DFT results

Ni7Al3 [C2/m, No. 12]
functional: r²SCAN
Ni 3d orbital occupancy per atom: 8.9
centre of gravity of the occupied Ni 3d states with respect to the Fermi energy: -1.96 eV
Al 3p orbital occupancy per atom: 2.4
centre of gravity of the occupied Al 3p states with respect to the Fermi energy: -4.30 eV

Eu2SeBr2 [P-3m1, No. 164]
functional: r2SCAN+rVV10
Eu 5d orbital occupancy per atom: 1.3
Eu 4f orbital occupancy per atom: 6.9
band center ε_4f − E_VBM of occupied Eu states: -0.23 eV
Se 4p orbital occupancy per atom: 4.6
band center ε_4p − E_VBM of occupied Se states: -3.73 eV
Br 4p orbital occupancy per atom: 5.3

NaEuGeO4 [Pnma, No. 62]
functional: r²SCAN
Eu 5d orbital occupancy per atom: 1.1
band center ε_5d − E_VBM of occupied Eu states: -2.86 eV
Eu 4f orbital occupancy per atom: 6.2
band center ε_4f − E_VBM of occupied Eu states: -0.95 eV
Ge 4s orbital occupancy per atom: 0.6
band center ε_4s − E_VBM of occupied Ge states: -6.69 eV

Fe3IBr7 [P1, No. 1]
functional: r2SCAN+U+rVV10
Fe 3d orbital occupancy per atom: 6.0
band center ε_3d − E_VBM of occupied Fe states: -5.24 eV
I 5p orbital occupancy per atom: 5.2
band center ε_5p − E_VBM of occupied I states: -2.13 eV
Br 4p orbital occupancy per atom: 5.5
band center ε_4p − E_VBM of occupied Br states: -2.04 eV